a free-standing (111) film of 3 cation layers cut from polar orthorhombic (Pca21) Hf0.5Zr0.5O2 (polar axis c, Hf and Zr in alternate planes, with 1 × (OH⁻ added on the positive face and H⁺ added on the negative face) per 45 Å² cell) was studied in HSE06 on r2SCAN+rVV10 geometries (remark: not checked against measurements; sensitive to the arrangement of H; the k-mesh can miss a band edge), where its IP of the P+ surface equals 7.28 eV, its VBM depth below the vacuum level of the negative polar face equals 6.82 eV, its electron affinity (positive polarization face) equals 1.94 eV, its electron affinity (negative polarization face) equals 1.49 eV and its calculated band gap Eg (counting any surface states) equals 5.33 eV. a substrate-free ZrO₂ film with a thickness of 5 cation layers, cut parallel to the (111) plane of the polar Pca21 crystal (polar c axis, 1 O adsorbed as peroxide per 46 Å² cell on each surface) was studied in one-shot HSE06 on r2SCAN+rVV10 orbitals and geometries (remark: not checked against measurements; it may have no barrier to the lower form; only metastable; the k-mesh can miss a band edge), where its IP of the P+ surface equals 5.98 eV, its VBM depth below the vacuum level of the negative polar face equals 7.84 eV, its electron affinity (positive polarization face) equals 2.59 eV, its electron affinity (negative polarization face) equals 4.46 eV and its calculated band gap Eg (counting any surface states) equals 3.38 eV. Within one-shot HSE06 on r2SCAN+rVV10 orbitals and geometries, a substrate-free HfO₂ film 6 cation layers thick, cut parallel to the (110) plane of the tetragonal P42/nmc crystal (indices based on a 3.6 × 3.6 × 5.2 Å unit cell, 2×1 supercell, no adsorbates, symmetry imposed) (remark: this method missed its lab check; keeps its phase only while its symmetry is held; the k-mesh can miss a band edge) is found to have a depth of the bulk valence band maximum below the average of the two surface vacuum levels of 9.02 eV.